DFT results

SrHfO3 crystallized in a perovskite lattice, (110) film at -2% biaxial strain, space group Pnma | r2SCAN+rVV10 (remark: not checked against measurements) | share of O in the valence band edge 0.93 | share of Hf in the valence band edge 0.06 | share of Hf in the conduction band edge 0.82 | share of Sr in the conduction band edge 0.13 | share of O in the conduction band edge 0.05